crystal  space group  case  functional  result
tetragonal intermetallic MnCr  P4/nmm  (4,4) superlattice  r2SCAN meta-GGA  volume 10.9 Å³/atom
monoclinic iron ruthenium nitride FeRuN$_{4}$  P2/m  (1,1) superlattice  r2SCAN meta-GGA  mean distance from Ru to its 6 nearest neighbours 2.056 Å; mean distance from Fe to its 6 nearest neighbours 1.992 Å